Simulation summary

## B2 Fe1 Nb2 (space group P4/mbm)
DFT (r2SCAN) results
largest atomic moment: 2.34 μB
magnetisation: 0.00 T
size of the spin polarisation at Fermi level: 0.00 %
lead of parallel spins over the best other order: -50 meV per magnetic atom

## Ba2CoNi4Ge4 (space group C2/m)
DFT (r2SCAN) results
remark: the magnetic order is undecided
largest atomic moment: 1.69 μB
magnetisation: 0.09 T
size of the spin polarisation at Fermi level: 9 %
lead of parallel spins over the best other order: -2 meV per magnetic atom

## MnS (space group P63/mmc)
DFT (r2SCAN) results
largest atomic moment: 4.24 μB
magnetisation: 0.00 T
lead of parallel spins over the best other order: -220.9 meV per magnetic atom
measured: MnS (α, Fm-3m): ordered moment = 5 μB (for Mn, 4.2 K)

## Mo2 O12 Y5 (space group C2/m)
DFT (r2SCAN) results
remark: the magnetic order is undecided
largest atomic moment: 0.20 μB
magnetisation: 0.05 T
lead of parallel spins over the best other order: 0.0 meV per magnetic atom